{"compound": "NiCl₂ on Al/Ni-terminated NiAl(110) in the presence of preadsorbed hydrogen (12.8 × 10¹⁴ atoms/cm²)", "system": "0.94 nm² cell", "method": "rev-vdW-DF2", "remark": "the layer rearranges into a higher form than its reference, and a lower one may exist", "shortest bond from adsorbate Ni to surface Al [Å]": 2.37, "shortest bond from adsorbate Ni to surface Ni [Å]": 2.48, "shortest bond from adsorbate Cl to surface Al [Å]": 2.35, "longest Ni-Cl bond length within the adsorbate [Å]": 2.31}